Relaxed structures from a DFT study of Ir(hfac)(CO)2 adsorbed on Ir(211) precovered with 5.5 O per nm²

They can include metastable forms and reference structures, such as a clean host or a free molecule. Learned potentials proposed many of the starting structures, and made any amorphous part.

A slab (C7F6HIr121O14), relaxed in rev-vdW-DF2 with the first 60 atoms held:
149
Lattice="13.643 0 0 -2.7286 13.3674 0 0 0 27.5" pbc="T T F"
Ir 6.822 0 6
Ir -0.273 1.337 6
Ir 6.276 2.674 6
Ir -0.819 4.01 6
Ir 5.73 5.347 6
Ir -1.364 6.684 6
Ir 5.184 8.02 6
Ir -1.91 9.357 6
Ir 4.639 10.694 6
Ir -2.456 12.031 6
Ir 2.183 0.446 6.788
Ir 8.732 1.782 6.788
Ir 1.637 3.119 6.788
Ir 8.186 4.456 6.788
Ir 1.091 5.792 6.788
Ir 7.64 7.129 6.788
Ir 0.546 8.466 6.788
Ir 7.094 9.803 6.788
Ir 0 11.139 6.788
Ir 6.549 12.476 6.788
Ir 11.187 0.891 7.575
Ir 4.093 2.228 7.575
Ir 10.642 3.565 7.575
Ir 3.547 4.901 7.575
Ir 10.096 6.238 7.575
Ir 3.002 7.575 7.575
Ir 9.55 8.912 7.575
Ir 2.456 10.248 7.575
Ir 9.004 11.585 7.575
Ir 1.91 12.922 7.575
Ir 0 0 8.363
Ir 6.549 1.337 8.363
Ir -0.546 2.674 8.363
Ir 6.003 4.01 8.363
Ir -1.091 5.347 8.363
Ir 5.457 6.684 8.363
Ir -1.637 8.02 8.363
Ir 4.912 9.357 8.363
Ir -2.183 10.694 8.363
Ir 4.366 12.031 8.363
Ir 9.004 0.446 9.151
Ir 1.91 1.782 9.151
Ir 8.459 3.119 9.151
Ir 1.364 4.456 9.151
Ir 7.913 5.792 9.151
Ir 0.819 7.129 9.151
Ir 7.367 8.466 9.151
Ir 0.273 9.803 9.151
Ir 6.822 11.139 9.151
Ir -0.273 12.476 9.151
Ir 4.366 0.891 9.938
Ir 10.914 2.228 9.938
Ir 3.82 3.565 9.938
Ir 10.369 4.901 9.938
Ir 3.274 6.238 9.938
Ir 9.823 7.575 9.938
Ir 2.729 8.912 9.938
Ir 9.277 10.248 9.938
Ir 2.183 11.585 9.938
Ir 8.732 12.922 9.938
Ir 13.353 1.33 10.698
Ir 6.251 2.664 10.727
Ir 12.796 3.997 10.699
Ir 12.253 6.683 10.695
Ir 5.154 8.002 10.727
Ir 11.704 9.36 10.707
Ir 4.624 10.675 10.692
Ir 11.165 12.017 10.719
Ir 4.067 13.359 10.707
Ir 5.704 5.341 10.754
Ir 7.633 7.126 11.434
Ir -0.001 11.136 11.435
Ir 2.147 0.448 11.512
Ir 8.702 1.774 11.467
Ir 1.607 3.117 11.523
Ir 8.161 4.453 11.471
Ir 1.052 5.776 11.465
Ir 0.512 8.448 11.488
Ir 7.08 9.789 11.478
Ir 6.525 12.467 11.475
Ir 11.176 0.894 12.295
Ir 4.112 2.239 12.256
Ir 10.652 3.558 12.285
Ir 3.536 4.908 12.276
Ir 10.092 6.224 12.273
Ir 3.012 7.595 12.318
Ir 9.547 8.92 12.281
Ir 2.457 10.242 12.29
Ir 9.009 11.599 12.284
Ir 1.899 12.94 12.325
Ir 12.503 5.348 13.049
Ir 13.614 0.008 13.072
Ir 6.58 1.324 13.115
Ir -0.543 2.679 13.094
Ir 6.08 3.989 13.101
Ir 11.977 7.988 13.058
Ir 4.926 9.382 13.089
Ir 4.382 12.013 13.095
Ir 5.378 6.696 13.203
Ir 11.442 10.683 13.156
Ir 8.993 0.43 13.808
Ir 1.895 1.79 13.821
Ir 8.515 3.128 13.778
Ir 1.267 4.449 13.839
Ir 7.939 5.786 13.795
Ir 0.784 7.149 13.828
Ir 7.399 8.48 13.848
Ir 0.242 9.732 13.797
Ir 6.802 11.13 13.774
Ir -0.307 12.441 13.804
Ir 2.183 11.566 14.536
Ir 3.144 6.264 14.631
Ir 9.841 7.641 14.605
Ir 2.723 8.937 14.623
Ir 9.215 10.154 14.603
Ir 8.732 12.979 14.644
Ir 4.228 0.854 14.692
Ir 10.956 2.211 14.679
Ir 10.384 4.881 14.657
Ir 3.759 3.496 14.789
O 6.575 6.886 14.856
O -1.066 10.888 14.883
O 5.639 3.882 14.984
O 1.151 5.83 15.322
Ir 4.023 13.33 15.41
O 2.775 1.986 15.667
O 10.389 6.421 15.92
O 9.393 11.536 15.853
O 10.997 3.651 15.991
O 3.692 5.105 15.998
O 11.425 0.923 16.054
O 1.75 11.002 16.446
C 5.1 0.48 16.508
C 7.757 1.177 16.451
C 3.569 9.371 16.572
C 2.149 9.735 16.581
O 4.678 11.579 16.634
C 4.629 10.349 16.8
H 3.799 8.406 17.032
F -0.054 8.915 17.015
O 8.284 1.888 17.186
F 6.163 8.522 17.163
F 6.941 10.548 17.403
C 1.21 8.916 17.481
O 4.778 0.588 17.629
F 1.62 7.635 17.603
C 5.861 9.774 17.567
F 1.196 9.467 18.717
F 5.557 9.728 18.885

A slab (C7F6HIr121O14), relaxed in rev-vdW-DF2 with the first 60 atoms held:
149
Lattice="13.643 0 0 -2.7286 13.3674 0 0 0 27.5" pbc="T T F"
Ir 6.822 0 6
Ir -0.273 1.337 6
Ir 6.276 2.674 6
Ir -0.819 4.01 6
Ir 5.73 5.347 6
Ir -1.364 6.684 6
Ir 5.184 8.02 6
Ir -1.91 9.357 6
Ir 4.639 10.694 6
Ir -2.456 12.031 6
Ir 2.183 0.446 6.788
Ir 8.732 1.782 6.788
Ir 1.637 3.119 6.788
Ir 8.186 4.456 6.788
Ir 1.091 5.792 6.788
Ir 7.64 7.129 6.788
Ir 0.546 8.466 6.788
Ir 7.094 9.803 6.788
Ir 0 11.139 6.788
Ir 6.549 12.476 6.788
Ir 11.187 0.891 7.575
Ir 4.093 2.228 7.575
Ir 10.642 3.565 7.575
Ir 3.547 4.901 7.575
Ir 10.096 6.238 7.575
Ir 3.002 7.575 7.575
Ir 9.55 8.912 7.575
Ir 2.456 10.248 7.575
Ir 9.004 11.585 7.575
Ir 1.91 12.922 7.575
Ir 0 0 8.363
Ir 6.549 1.337 8.363
Ir -0.546 2.674 8.363
Ir 6.003 4.01 8.363
Ir -1.091 5.347 8.363
Ir 5.457 6.684 8.363
Ir -1.637 8.02 8.363
Ir 4.912 9.357 8.363
Ir -2.183 10.694 8.363
Ir 4.366 12.031 8.363
Ir 9.004 0.446 9.151
Ir 1.91 1.782 9.151
Ir 8.459 3.119 9.151
Ir 1.364 4.456 9.151
Ir 7.913 5.792 9.151
Ir 0.819 7.129 9.151
Ir 7.367 8.466 9.151
Ir 0.273 9.803 9.151
Ir 6.822 11.139 9.151
Ir -0.273 12.476 9.151
Ir 4.366 0.891 9.938
Ir 10.914 2.228 9.938
Ir 3.82 3.565 9.938
Ir 10.369 4.901 9.938
Ir 3.274 6.238 9.938
Ir 9.823 7.575 9.938
Ir 2.729 8.912 9.938
Ir 9.277 10.248 9.938
Ir 2.183 11.585 9.938
Ir 8.732 12.922 9.938
Ir 6.803 0.006 10.714
Ir 13.334 1.334 10.704
Ir 6.243 2.672 10.746
Ir 12.803 4.008 10.699
Ir 5.709 5.332 10.726
Ir 12.252 6.689 10.709
Ir 5.166 8.017 10.723
Ir 11.704 9.349 10.709
Ir 4.614 10.69 10.695
Ir 11.156 12.024 10.695
Ir 8.726 1.781 11.427
Ir 0.53 8.467 11.442
Ir 2.135 0.439 11.475
Ir 1.608 3.099 11.491
Ir 8.157 4.446 11.489
Ir 1.06 5.786 11.488
Ir 7.614 7.122 11.483
Ir 7.072 9.793 11.482
Ir -0.037 11.14 11.503
Ir 6.521 12.475 11.477
Ir 1.928 12.916 12.232
Ir 11.168 0.889 12.296
Ir 4.091 2.2 12.274
Ir 10.635 3.564 12.288
Ir 3.544 4.934 12.279
Ir 10.114 6.248 12.29
Ir 3.008 7.564 12.306
Ir 9.52 8.9 12.3
Ir 2.454 10.249 12.301
Ir 8.992 11.573 12.285
Ir 13.091 2.666 13.08
Ir 12.537 5.333 13.063
Ir 5.466 6.681 13.132
Ir 11.981 8.015 13.135
Ir 4.915 9.37 13.093
Ir 11.432 10.729 13.075
Ir 4.38 11.991 13.094
Ir 10.857 13.36 13.054
Ir 6.507 1.294 13.179
Ir 6.082 4.053 13.182
Ir 8.983 0.411 13.81
Ir 8.492 3.103 13.807
Ir 1.363 4.427 13.781
Ir 7.987 5.776 13.788
Ir 0.797 7.111 13.787
Ir 0.254 9.896 13.842
Ir 6.83 11.167 13.775
Ir -0.394 12.456 13.841
Ir 1.866 1.819 13.871
Ir 7.37 8.431 13.965
Ir 3.738 3.546 14.528
Ir 4.267 0.898 14.585
Ir 9.858 7.613 14.649
Ir 2.668 8.941 14.559
Ir 2.174 11.532 14.601
Ir 11.013 2.234 14.665
Ir 10.415 4.855 14.657
Ir 3.167 6.217 14.681
Ir 9.324 10.249 14.659
Ir 8.732 12.946 14.666
O -0.514 8.296 14.846
O 7.672 1.572 14.879
O 5.55 3.808 15.063
O 2.315 0.474 15.327
Ir 5.113 8.247 15.444
O 2.301 12.937 15.822
O 10.511 6.308 15.919
O 11.495 0.945 16.021
O 10.972 3.63 16.022
C 7.019 7.827 15.954
O 9.931 8.999 16
O 9.306 11.657 15.981
O 1.898 8.73 16.528
C 5.075 9.799 16.489
C 2.227 6.344 16.595
C 3.697 6.166 16.817
H 1.639 5.464 16.872
O 7.622 7.464 16.89
C 1.609 7.595 16.971
O 4.526 7.136 17.128
O 5.051 10.761 17.119
F 3.361 3.788 17.224
F 5.342 4.633 17.649
C 4.039 4.905 17.65
F -0.427 6.655 17.712
C 0.522 7.545 18.071
F -0.044 8.736 18.262
F 3.648 5.12 18.926
F 1.079 7.129 19.231

A slab (C7F6HIr121O14), relaxed in rev-vdW-DF2 with the first 60 atoms held:
149
Lattice="13.643 0 0 -2.7286 13.3674 0 0 0 27.5" pbc="T T F"
Ir 6.822 0 6
Ir -0.273 1.337 6
Ir 6.276 2.674 6
Ir -0.819 4.01 6
Ir 5.73 5.347 6
Ir -1.364 6.684 6
Ir 5.184 8.02 6
Ir -1.91 9.357 6
Ir 4.639 10.694 6
Ir -2.456 12.031 6
Ir 2.183 0.446 6.788
Ir 8.732 1.782 6.788
Ir 1.637 3.119 6.788
Ir 8.186 4.456 6.788
Ir 1.091 5.792 6.788
Ir 7.64 7.129 6.788
Ir 0.546 8.466 6.788
Ir 7.094 9.803 6.788
Ir 0 11.139 6.788
Ir 6.549 12.476 6.788
Ir 11.187 0.891 7.575
Ir 4.093 2.228 7.575
Ir 10.642 3.565 7.575
Ir 3.547 4.901 7.575
Ir 10.096 6.238 7.575
Ir 3.002 7.575 7.575
Ir 9.55 8.912 7.575
Ir 2.456 10.248 7.575
Ir 9.004 11.585 7.575
Ir 1.91 12.922 7.575
Ir 0 0 8.363
Ir 6.549 1.337 8.363
Ir -0.546 2.674 8.363
Ir 6.003 4.01 8.363
Ir -1.091 5.347 8.363
Ir 5.457 6.684 8.363
Ir -1.637 8.02 8.363
Ir 4.912 9.357 8.363
Ir -2.183 10.694 8.363
Ir 4.366 12.031 8.363
Ir 9.004 0.446 9.151
Ir 1.91 1.782 9.151
Ir 8.459 3.119 9.151
Ir 1.364 4.456 9.151
Ir 7.913 5.792 9.151
Ir 0.819 7.129 9.151
Ir 7.367 8.466 9.151
Ir 0.273 9.803 9.151
Ir 6.822 11.139 9.151
Ir -0.273 12.476 9.151
Ir 4.366 0.891 9.938
Ir 10.914 2.228 9.938
Ir 3.82 3.565 9.938
Ir 10.369 4.901 9.938
Ir 3.274 6.238 9.938
Ir 9.823 7.575 9.938
Ir 2.729 8.912 9.938
Ir 9.277 10.248 9.938
Ir 2.183 11.585 9.938
Ir 8.732 12.922 9.938
Ir 6.803 0.007 10.719
Ir 13.339 1.335 10.7
Ir 6.25 2.659 10.725
Ir 12.805 4.011 10.708
Ir 5.708 5.34 10.699
Ir 12.255 6.684 10.716
Ir 5.173 8.013 10.729
Ir 11.709 9.349 10.706
Ir 4.617 10.694 10.697
Ir 11.152 12.023 10.695
Ir 0.532 8.465 11.445
Ir 2.138 0.433 11.468
Ir 8.727 1.798 11.45
Ir 1.606 3.103 11.491
Ir 8.165 4.45 11.474
Ir 1.075 5.794 11.465
Ir 7.621 7.113 11.511
Ir 7.072 9.786 11.485
Ir -0.035 11.14 11.504
Ir 6.523 12.479 11.484
Ir 1.927 12.922 12.239
Ir 11.167 0.889 12.295
Ir 4.098 2.213 12.287
Ir 10.629 3.566 12.285
Ir 3.56 4.918 12.296
Ir 10.107 6.246 12.281
Ir 3.01 7.55 12.31
Ir 9.536 8.903 12.304
Ir 2.459 10.248 12.312
Ir 8.994 11.573 12.286
Ir 13.087 2.657 13.085
Ir 5.978 4.026 13.08
Ir 12.542 5.31 13.106
Ir 11.977 8.011 13.134
Ir 4.911 9.375 13.09
Ir 11.436 10.726 13.071
Ir 4.382 11.985 13.087
Ir 10.865 13.364 13.064
Ir 6.504 1.319 13.204
Ir 5.483 6.667 13.151
Ir 8.992 0.441 13.79
Ir 1.84 1.781 13.833
Ir 1.346 4.442 13.767
Ir 7.906 5.737 13.821
Ir 0.81 7.1 13.789
Ir 0.261 9.892 13.844
Ir 6.835 11.168 13.781
Ir -0.375 12.456 13.846
Ir 8.409 3.101 13.883
Ir 7.392 8.425 13.943
Ir 3.753 3.532 14.5
Ir 4.281 0.965 14.605
Ir 2.67 8.932 14.572
Ir 2.171 11.533 14.607
Ir 11.03 2.226 14.671
Ir 10.467 4.896 14.655
Ir 3.205 6.187 14.667
Ir 9.881 7.604 14.659
Ir 9.322 10.261 14.657
Ir 8.725 12.947 14.663
O -0.502 8.287 14.835
O 7.65 1.464 14.917
O 2.329 0.48 15.326
O 8.352 4.529 15.347
Ir 5.14 8.251 15.435
O 2.312 12.966 15.793
O 10.63 6.378 15.913
O 11.493 0.929 16.032
O 11.148 3.629 15.969
C 7.055 7.89 15.958
O 9.974 9.03 15.981
O 9.31 11.663 15.981
O 1.923 8.637 16.544
C 5.046 9.79 16.49
C 2.331 6.255 16.622
C 3.808 6.108 16.755
H 1.762 5.363 16.901
O 7.663 7.579 16.908
F 3.519 3.704 17.007
C 1.688 7.497 17
F 5.561 4.518 17.061
O 4.616 7.089 17.105
O 4.993 10.746 17.127
C 4.296 4.795 17.394
F -0.34 6.535 17.73
C 0.613 7.413 18.11
F 0.05 8.596 18.349
F 4.201 4.859 18.73
F 1.182 6.955 19.25

A slab (C7F6HIr121O14), relaxed in rev-vdW-DF2 with the first 60 atoms held:
149
Lattice="13.643 0 0 -2.7286 13.3674 0 0 0 27.5" pbc="T T F"
Ir 6.822 0 6
Ir -0.273 1.337 6
Ir 6.276 2.674 6
Ir -0.819 4.01 6
Ir 5.73 5.347 6
Ir -1.364 6.684 6
Ir 5.184 8.02 6
Ir -1.91 9.357 6
Ir 4.639 10.694 6
Ir -2.456 12.031 6
Ir 2.183 0.446 6.788
Ir 8.732 1.782 6.788
Ir 1.637 3.119 6.788
Ir 8.186 4.456 6.788
Ir 1.091 5.792 6.788
Ir 7.64 7.129 6.788
Ir 0.546 8.466 6.788
Ir 7.094 9.803 6.788
Ir 0 11.139 6.788
Ir 6.549 12.476 6.788
Ir 11.187 0.891 7.575
Ir 4.093 2.228 7.575
Ir 10.642 3.565 7.575
Ir 3.547 4.901 7.575
Ir 10.096 6.238 7.575
Ir 3.002 7.575 7.575
Ir 9.55 8.912 7.575
Ir 2.456 10.248 7.575
Ir 9.004 11.585 7.575
Ir 1.91 12.922 7.575
Ir 0 0 8.363
Ir 6.549 1.337 8.363
Ir -0.546 2.674 8.363
Ir 6.003 4.01 8.363
Ir -1.091 5.347 8.363
Ir 5.457 6.684 8.363
Ir -1.637 8.02 8.363
Ir 4.912 9.357 8.363
Ir -2.183 10.694 8.363
Ir 4.366 12.031 8.363
Ir 9.004 0.446 9.151
Ir 1.91 1.782 9.151
Ir 8.459 3.119 9.151
Ir 1.364 4.456 9.151
Ir 7.913 5.792 9.151
Ir 0.819 7.129 9.151
Ir 7.367 8.466 9.151
Ir 0.273 9.803 9.151
Ir 6.822 11.139 9.151
Ir -0.273 12.476 9.151
Ir 4.366 0.891 9.938
Ir 10.914 2.228 9.938
Ir 3.82 3.565 9.938
Ir 10.369 4.901 9.938
Ir 3.274 6.238 9.938
Ir 9.823 7.575 9.938
Ir 2.729 8.912 9.938
Ir 9.277 10.248 9.938
Ir 2.183 11.585 9.938
Ir 8.732 12.922 9.938
Ir 13.344 1.328 10.712
Ir 6.245 2.668 10.703
Ir 12.795 4.005 10.707
Ir 5.699 5.34 10.709
Ir 12.25 6.677 10.705
Ir 5.155 8.016 10.706
Ir 11.703 9.354 10.712
Ir 4.607 10.695 10.722
Ir 11.16 12.026 10.701
Ir 4.061 13.353 10.719
Ir 6.531 12.477 11.443
Ir 2.159 0.438 11.468
Ir 8.694 1.769 11.48
Ir 1.605 3.113 11.466
Ir 8.152 4.446 11.467
Ir 1.063 5.787 11.468
Ir 7.608 7.123 11.472
Ir 0.515 8.461 11.466
Ir 7.061 9.805 11.49
Ir -0.031 11.131 11.46
Ir 11.18 0.909 12.28
Ir 4.093 2.228 12.291
Ir 10.645 3.568 12.29
Ir 3.551 4.9 12.296
Ir 10.098 6.232 12.29
Ir 3.002 7.572 12.293
Ir 9.56 8.9 12.28
Ir 2.458 10.251 12.3
Ir 9.018 11.584 12.28
Ir 1.917 12.919 12.3
Ir 6.536 1.369 13.095
Ir -0.536 2.671 13.104
Ir 6.008 4.016 13.111
Ir -1.081 5.346 13.111
Ir 5.467 6.679 13.115
Ir -1.635 8.02 13.106
Ir 4.91 9.328 13.091
Ir -2.169 10.704 13.105
Ir -2.716 13.36 13.107
Ir 4.329 12.017 13.163
Ir 8.977 0.476 13.81
Ir 1.892 1.783 13.772
Ir 8.438 3.105 13.771
Ir 1.351 4.45 13.776
Ir 7.892 5.781 13.769
Ir 0.797 7.123 13.771
Ir 7.338 8.448 13.776
Ir 0.246 9.792 13.77
Ir -0.299 12.474 13.769
Ir 6.879 11.12 13.856
Ir 10.902 2.231 14.647
Ir 9.815 7.522 14.62
Ir 9.229 10.321 14.59
Ir 8.771 12.88 14.595
Ir 4.333 0.895 14.656
Ir 3.807 3.559 14.655
Ir 10.36 4.906 14.656
Ir 3.256 6.239 14.655
Ir 2.698 8.893 14.659
Ir 2.094 11.564 14.664
O 5.5 12.239 14.856
O 9.917 9.101 15.836
O 11.52 0.835 15.928
O 4.34 2.282 16.002
O 10.997 3.63 15.968
O 3.805 4.955 15.99
O 3.229 7.618 16.011
O 2.648 10.283 15.998
O 2.095 12.964 15.996
O 10.187 6.274 16.076
F 7.042 8.4 17.338
O -0.557 9.118 17.298
O 0.361 4.977 17.378
F 8.18 3.084 17.468
C -0.567 5.611 17.624
C -1.134 8.161 17.572
Ir 11.561 6.62 17.987
O 9.887 7.725 18.438
O 10.516 4.93 18.508
C 9.25 4.861 18.603
C 8.326 5.908 18.602
C 8.712 7.248 18.551
C 7.6 8.317 18.577
C 8.697 3.421 18.681
H 7.267 5.671 18.69
F 8.073 9.524 18.905
F 9.646 2.535 18.995
F 6.619 7.987 19.444
F 7.7 3.33 19.588

A slab (C7F6HIr121O14), relaxed in rev-vdW-DF2 with the first 60 atoms held:
149
Lattice="13.643 0 0 -2.7286 13.3674 0 0 0 27.5" pbc="T T F"
Ir 6.822 0 6
Ir -0.273 1.337 6
Ir 6.276 2.674 6
Ir -0.819 4.01 6
Ir 5.73 5.347 6
Ir -1.364 6.684 6
Ir 5.184 8.02 6
Ir -1.91 9.357 6
Ir 4.639 10.694 6
Ir -2.456 12.031 6
Ir 2.183 0.446 6.788
Ir 8.732 1.782 6.788
Ir 1.637 3.119 6.788
Ir 8.186 4.456 6.788
Ir 1.091 5.792 6.788
Ir 7.64 7.129 6.788
Ir 0.546 8.466 6.788
Ir 7.094 9.803 6.788
Ir 0 11.14 6.788
Ir 6.549 12.476 6.788
Ir 11.187 0.891 7.575
Ir 4.093 2.228 7.575
Ir 10.642 3.565 7.575
Ir 3.547 4.901 7.575
Ir 10.096 6.238 7.575
Ir 3.002 7.575 7.575
Ir 9.55 8.912 7.575
Ir 2.456 10.248 7.575
Ir 9.004 11.585 7.575
Ir 1.91 12.922 7.575
Ir 0 0 8.363
Ir 6.549 1.337 8.363
Ir -0.546 2.674 8.363
Ir 6.003 4.01 8.363
Ir -1.091 5.347 8.363
Ir 5.457 6.684 8.363
Ir -1.637 8.02 8.363
Ir 4.912 9.357 8.363
Ir -2.183 10.694 8.363
Ir 4.366 12.031 8.363
Ir 9.004 0.446 9.151
Ir 1.91 1.782 9.151
Ir 8.459 3.119 9.151
Ir 1.364 4.456 9.151
Ir 7.913 5.792 9.151
Ir 0.819 7.129 9.151
Ir 7.367 8.466 9.151
Ir 0.273 9.803 9.151
Ir 6.822 11.14 9.151
Ir -0.273 12.476 9.151
Ir 4.366 0.891 9.938
Ir 10.914 2.228 9.938
Ir 3.82 3.565 9.938
Ir 10.369 4.901 9.938
Ir 3.274 6.238 9.938
Ir 9.823 7.575 9.938
Ir 2.729 8.912 9.938
Ir 9.277 10.248 9.938
Ir 2.183 11.585 9.938
Ir 8.732 12.922 9.938
Ir 13.344 1.328 10.712
Ir 6.245 2.668 10.703
Ir 12.795 4.005 10.707
Ir 5.699 5.341 10.708
Ir 12.25 6.677 10.704
Ir 5.155 8.016 10.707
Ir 11.703 9.354 10.711
Ir 4.607 10.695 10.722
Ir 11.16 12.026 10.701
Ir 4.062 13.353 10.719
Ir 6.531 12.477 11.443
Ir 2.159 0.438 11.468
Ir 8.694 1.769 11.48
Ir 1.605 3.113 11.466
Ir 8.152 4.446 11.467
Ir 1.063 5.786 11.468
Ir 7.608 7.123 11.472
Ir 0.516 8.461 11.465
Ir 7.061 9.805 11.49
Ir -0.031 11.131 11.46
Ir 11.18 0.909 12.28
Ir 4.093 2.228 12.29
Ir 10.644 3.568 12.29
Ir 3.552 4.9 12.295
Ir 10.098 6.232 12.29
Ir 3.003 7.572 12.292
Ir 9.561 8.9 12.28
Ir 2.459 10.251 12.299
Ir 9.018 11.584 12.28
Ir 1.917 12.92 12.3
Ir 6.536 1.369 13.095
Ir -0.536 2.671 13.103
Ir 6.008 4.016 13.111
Ir -1.08 5.346 13.11
Ir 5.468 6.679 13.116
Ir -1.634 8.02 13.104
Ir 4.91 9.328 13.091
Ir -2.168 10.704 13.104
Ir -2.716 13.36 13.107
Ir 4.33 12.017 13.163
Ir 8.978 0.476 13.81
Ir 1.892 1.783 13.772
Ir 8.439 3.106 13.772
Ir 1.351 4.45 13.775
Ir 7.893 5.781 13.77
Ir 0.797 7.123 13.771
Ir 7.339 8.448 13.776
Ir 0.247 9.792 13.77
Ir -0.299 12.474 13.769
Ir 6.879 11.12 13.856
Ir 10.902 2.232 14.647
Ir 9.819 7.521 14.62
Ir 9.229 10.321 14.59
Ir 8.771 12.88 14.595
Ir 4.333 0.896 14.655
Ir 3.806 3.559 14.655
Ir 10.363 4.906 14.657
Ir 3.255 6.239 14.655
Ir 2.698 8.893 14.658
Ir 2.094 11.563 14.663
O 5.5 12.239 14.855
O 9.925 9.102 15.833
O 11.521 0.836 15.927
O 4.338 2.282 16.002
O 11.003 3.63 15.968
O 3.805 4.955 15.989
O 3.226 7.618 16.011
O 2.649 10.283 15.998
O 2.096 12.964 15.995
O 10.217 6.28 16.073
O -0.454 9.121 17.219
O 0.433 4.962 17.309
F 7.12 8.412 17.386
F 8.255 3.127 17.532
C -1.029 8.167 17.508
C -0.482 5.609 17.566
Ir 11.664 6.636 17.952
O 10.012 7.762 18.43
O 10.617 4.96 18.51
C 9.352 4.905 18.637
C 8.44 5.961 18.647
C 8.836 7.297 18.571
C 7.73 8.374 18.603
C 8.787 3.471 18.736
H 7.38 5.735 18.759
F 8.22 9.589 18.864
F 9.732 2.58 19.049
F 6.784 8.081 19.521
F 7.799 3.397 19.654

A slab (C7F6HIr121O14), relaxed in rev-vdW-DF2 with the first 60 atoms held:
149
Lattice="13.643 0 0 -2.7286 13.3674 0 0 0 32.5" pbc="T T F"
Ir 6.822 0 6
Ir -0.273 1.337 6
Ir 6.276 2.674 6
Ir -0.819 4.01 6
Ir 5.73 5.347 6
Ir -1.364 6.684 6
Ir 5.184 8.02 6
Ir -1.91 9.357 6
Ir 4.639 10.694 6
Ir -2.456 12.031 6
Ir 2.183 0.446 6.788
Ir 8.732 1.782 6.788
Ir 1.637 3.119 6.788
Ir 8.186 4.456 6.788
Ir 1.091 5.792 6.788
Ir 7.64 7.129 6.788
Ir 0.546 8.466 6.788
Ir 7.094 9.803 6.788
Ir 0 11.139 6.788
Ir 6.549 12.476 6.788
Ir 11.187 0.891 7.575
Ir 4.093 2.228 7.575
Ir 10.642 3.565 7.575
Ir 3.547 4.901 7.575
Ir 10.096 6.238 7.575
Ir 3.002 7.575 7.575
Ir 9.55 8.912 7.575
Ir 2.456 10.248 7.575
Ir 9.004 11.585 7.575
Ir 1.91 12.922 7.575
Ir 0 0 8.363
Ir 6.549 1.337 8.363
Ir -0.546 2.674 8.363
Ir 6.003 4.01 8.363
Ir -1.091 5.347 8.363
Ir 5.457 6.684 8.363
Ir -1.637 8.02 8.363
Ir 4.912 9.357 8.363
Ir -2.183 10.694 8.363
Ir 4.366 12.031 8.363
Ir 9.004 0.446 9.151
Ir 1.91 1.782 9.151
Ir 8.459 3.119 9.151
Ir 1.364 4.456 9.151
Ir 7.913 5.792 9.151
Ir 0.819 7.129 9.151
Ir 7.367 8.466 9.151
Ir 0.273 9.803 9.151
Ir 6.822 11.139 9.151
Ir -0.273 12.476 9.151
Ir 4.366 0.891 9.938
Ir 10.914 2.228 9.938
Ir 3.82 3.565 9.938
Ir 10.369 4.901 9.938
Ir 3.274 6.238 9.938
Ir 9.823 7.575 9.938
Ir 2.729 8.912 9.938
Ir 9.277 10.248 9.938
Ir 2.183 11.585 9.938
Ir 8.732 12.922 9.938
Ir 13.345 1.328 10.714
Ir 6.245 2.667 10.702
Ir 12.794 4.004 10.707
Ir 5.698 5.34 10.708
Ir 12.25 6.678 10.707
Ir 5.155 8.017 10.706
Ir 11.702 9.355 10.711
Ir 4.607 10.695 10.723
Ir 11.159 12.026 10.701
Ir 4.063 13.353 10.719
Ir 6.533 12.478 11.445
Ir 2.159 0.438 11.468
Ir 8.696 1.77 11.482
Ir 1.605 3.113 11.466
Ir 8.152 4.447 11.466
Ir 1.062 5.787 11.469
Ir 7.608 7.123 11.47
Ir 0.514 8.46 11.467
Ir 7.06 9.805 11.491
Ir -0.031 11.132 11.46
Ir 11.183 0.908 12.289
Ir 4.094 2.228 12.29
Ir 10.643 3.568 12.292
Ir 3.55 4.9 12.294
Ir 10.095 6.233 12.292
Ir 3.002 7.571 12.292
Ir 9.56 8.899 12.279
Ir 2.459 10.252 12.3
Ir 9.018 11.586 12.282
Ir 1.919 12.919 12.3
Ir 6.538 1.369 13.095
Ir -0.539 2.671 13.104
Ir 6.007 4.017 13.11
Ir -1.083 5.346 13.111
Ir 5.469 6.679 13.113
Ir -1.637 8.021 13.104
Ir 4.908 9.325 13.088
Ir -2.169 10.703 13.104
Ir -2.714 13.359 13.105
Ir 4.335 12.017 13.166
Ir 8.984 0.474 13.809
Ir 1.891 1.782 13.771
Ir 8.439 3.114 13.771
Ir 1.351 4.451 13.775
Ir 7.888 5.784 13.77
Ir 0.798 7.124 13.772
Ir 7.344 8.441 13.775
Ir 0.247 9.791 13.769
Ir -0.296 12.473 13.769
Ir 6.881 11.123 13.854
Ir 10.89 2.278 14.647
Ir 9.823 7.53 14.643
Ir 9.223 10.289 14.585
Ir 8.783 12.855 14.605
Ir 4.333 0.901 14.654
Ir 3.805 3.55 14.651
Ir 10.367 4.913 14.679
Ir 3.253 6.243 14.652
Ir 2.7 8.897 14.659
Ir 2.097 11.557 14.663
O 5.501 12.241 14.862
O 11.551 0.851 15.882
O 9.883 9.106 15.876
O 4.338 2.282 16.006
O 10.939 3.62 16.015
O 3.802 4.954 15.98
O 10.323 6.306 16.034
O 3.25 7.622 16.006
O 2.648 10.282 16.004
O 2.107 12.966 15.986
O 2.209 3.455 18.225
O 5.752 5.862 18.192
C 2.6 4.379 18.792
C 4.754 5.852 18.767
Ir 3.166 5.876 19.714
O 3.769 7.532 20.74
O 1.408 5.931 20.752
F 4.194 10.225 21.171
C 1.071 6.797 21.621
C 3.091 8.173 21.612
F -0.956 5.532 21.706
F -1.097 7.689 22.024
C 1.81 7.89 22.078
C -0.331 6.591 22.231
C 3.854 9.387 22.17
H 1.369 8.541 22.829
F 4.987 8.981 22.782
F 3.121 10.081 23.068
F -0.232 6.41 23.571
